First-principles data

According to r²SCAN, NbNi$_{6}$Ga intermetallic [No. 187] has a reflectivity for light of wavelength 450 nm of 60 %, a reflectivity for light of wavelength 550 nm of 61 %, a reflectivity for light of wavelength 633 nm of 63 % and a reflectivity for light of wavelength 650 nm of 64 %.